PBE0-D3(BJ)//ωB97X-D3(BJ) predicts that the gas-phase reaction SiH₂I₂ + HBr → SiH₂BrI + HI (remark: the same calculation in ωB97M-V missed its lab check on activation energies) has an activation enthalpy at 298 K (from separated reactants, singlet path) of 125.9 kJ/mol.

r2SCAN+rVV10 predicts that the reaction O-Pd(acac)* + N2H4 → O-Pd(NHNH2)* + Hacac (co-reactant's ligand exchange; following O-H* + Pd(acac)2 → O-Pd(acac)* + Hacac; the grafted Pd is bonded to one O and one OH of the surface) on (101) surface of α-cristobalite SiO₂ with 4.9 Q³ silanols per nm² (lateral cell size 1.63 nm²) (remark: includes a rearrangement of the surface) has a zero-point correction to the adsorption energy before reaction of 0.13 eV.

harmonic transition-state theory on RPBE//rev-vdW-DF2 gives SiH₂I₂(a) → SiH₂I(a) + I(a) on Si-terminated CoSi₂(111) predosed to a coverage of 5.4 Co atoms/nm² (lateral cell area: 1.12 nm²) (remark: an adsorbed state may be short-lived; it may split as it lands; the saddle has no imaginary mode on a rigid slab; the barrier may be too low, as DFT didn't follow the whole path; an earlier saddle may be higher) a log10 of the forward rate constant in s⁻¹ (200 °C) of 10.6, a log10 of the forward rate constant in s⁻¹ (300 °C) of 10.9 and a log10 of the forward rate constant in s⁻¹ (400 °C) of 11.2.

harmonic transition-state theory on r2SCAN+rVV10//rev-vdW-DF2 gives the dissociation of adsorbed CHCHCCCHCHCC into adsorbed CCHCCCHCHCC and H on Rh(100) (remark: the same calculation in rev-vdW-DF2 missed its lab check on barriers) a log10 of the forward rate constant in s⁻¹ (200 °C) of 7.3, a log10 of the forward rate constant in s⁻¹ (300 °C) of 8.4, a log10 of the forward rate constant in s⁻¹ (400 °C) of 9.1 and a log10 of the backward rate constant in s⁻¹ (300 °C, per site at unit coverages) of 7.1.

PBEsol on r2SCAN+rVV10 geometries gives a shorted capacitor of wurtzite Al0.67Sc0.33N (0001) between Ti-ended TiN(111) electrodes (8 cation planes thick, ordered alloy with zigzag chains of the rarer cation, rock-salt TiN strained to fit the film, abrupt single-domain model, with Hf in place of all the outermost cations at its top interface, polarized away from the top interface) (remark: not checked against measurements; the electrode is strained by up to 5.6%) a shift of the top interface's electron barrier from the stoichiometric interface's of 0.00 eV.

r2SCAN+rVV10 predicts that a Cl atom (bonded to 2 Hf of the surface) of reacted SiH3Cl (split into SiH3 (on O) and Cl (on Hf)) on clean m-HfO₂(1̄11) (at a coverage of 0.76/nm²) (remark: other products may be lower) has a shortest bond length Cl-Hf (to the surface) of 2.54 Å, a longest bond length Cl-Hf (to the surface) of 3.03 Å and a height above the adsorbate-free surface's top heavy atom of 0.9 Å.

PBEsol ΔSCF on r2SCAN+rVV10 geometries predicts that a surface Cu atom (bonded to 9 Cu, and to 2 C of the adsorbate; 0.1 Å above the adsorbate-free surface's top heavy atom; one of 2 alike) beside intact adsorbed 3-hexyne on clean Cu(111) surface (at a coverage of 0.67/nm²) (remark: its lab check passed, but had no case like this) has a core-level Cu 2p3/2 binding energy (from the Fermi level, calibrated to one measured line) of 932.85 eV and a core-level Cu 2p3/2 binding-energy shift (relative to the substrate's own line) of 0.04 eV.

r2SCAN on HSE06 geometries gives Y on La's site next to interstitial H in hexagonal La2O3 [P-3m1] (charge 0, spin 1/2, about Cs symmetry, nucleus: La with 7 O at 2.35 to 2.74 Å, 4.81 Å from the atom with the most spin, mean of 2 alike) (remark: this charge is never the stable one; the isotropic part lacks core polarization) an isotropic ¹³⁹La hyperfine coupling a of 26.7 MHz and an axial ¹³⁹La hyperfine coupling b (A∥ = a + 2b) of 4.07 MHz.

r²SCAN predicts that an O atom (bonded to 1 In and 3 Zn; 2.95 Å from the defect) at an O vacancy holding one H (charge -1; as H on metal; the missing O was bonded to 1 In, 1 Ga and 2 Zn; nearest metals Ga at 1.5 Å, Zn at 1.9 Å, In at 2.0 Å, Zn at 2.7 Å and Zn at 2.8 Å) in amorphous In-Ga-Zn oxide (In:Ga:Zn = 5:1:6) (remark: such values missed their lab check; a learned potential made the glass; it may ionize in a larger cell; metals trap two of the electrons, and in HSE06 such forms are almost never as stable as charge +1) has a quadrupole coupling C_Q of ¹⁷O of -0.69 MHz and a field-gradient asymmetry η of 0.73.

rev-vdW-DF2 gives an ordered monolayer of the amine C8H19N (R-NH2 → RNH2*, R = octyl) on bare WC(0001), ending in W (remark: this kind of calculation missed its lab check) a packing density with the lowest energy per molecule (out of 3.9, 4.55 and 5.47) of 3.90 molecules/nm².

HSE predicts that a Si vacancy with added H near the interface of amorphous SiO₂ on amorphous InGaZnO₄ (depth in a-SiO₂ = 1.8 Å, relative to interface 1) (remark: one site in one model; a metastable level; the passivant doesn't stay bonded at the defect; the defect moves or rebonds away from this site; includes a wider rearrangement of the stack; an unsure charge correction; this method missed its lab check) has a transition level above valence band of amorphous InGaZnO4 (-2/-3) of 1.06 eV.

r²SCAN gives a Ga atom (bonded to 6 O; to 4 O without the defect; 3.06 Å from the defect) at interstitial H (charge -1; as a hydroxyl; nearest metals Ga at 2.2 Å, Ga at 2.2 Å, Zn at 2.4 Å, Ga at 2.9 Å and Ga at 3.1 Å) in amorphous Ga-Zn-O with Ga:Zn = 2:1 (remark: such values missed their lab check; a learned potential made the glass; metals trap two of the electrons) a quadrupole coupling C_Q of ⁷¹Ga of -15.9 MHz and a field-gradient asymmetry η of 0.71.